1. ZnSiN2 (zinc silicon nitride) in P3m1, No. 156: PBE conduction-band effective mass 0.22 mₑ
2. AlGa2F9 (aluminum gallium fluoride) in P-3m1, No. 164: PBEsol conduction-band effective mass 0.47 mₑ
3. HfSn2S6 (hafnium tin sulfide) in C2/m, No. 12, two-dimensional (2D) nanosheet, 1L nanosheet: r²SCAN conduction-band effective mass 0.62 mₑ
4. SnTiZrSiO8 in I-4m2, No. 119: PBEsol (remark: doubtful) conduction-band effective mass 2.57 mₑ